Compound	Space group	Method	Bulk modulus K [GPa]
Ge4Sn4SeS3Te4	Pm	PET-OMAD-S (machine-learned potential)	40
MgZn5O6	C2/m	MACE-MPA-0 (machine-learned potential)	176
La₆BiSbO₆	No. 8	MACE-MPA-0+D3(BJ) (machine-learned potential)	81
Ni₇PdCu₄Sn₄	No. 47	MACE-MPA-0 (machine-learned potential)	142
TiMnPtAl	No. 216	DFT-PBEsol	211
ScCuSSe	No. 12	DFT-PBEsol	70
InGa₅PAs₅	No. 8	PET-OMat-S (machine-learned potential)	58
Ba₃La₄O₉	No. 146	SevenNet-l3i5 (machine-learned potential)	85
Pu4Se3S	Pm-3m	MACE-MPA-0 (machine-learned potential)	66
Nb₃C₂	No. 167	DFT-PBEsol	273
YSn	P21/m	DFT-PBEsol	72
SrMgZn₂Si₂	No. 164	DFT-PBEsol	59